formula	symmetry	system	method	formation energy [eV]
Zr2WMoS8	Pmm2	neutral S vacancy (next to 1 W and 2 Zr), 24-atom cell, from the pure elements	rVV10	2.44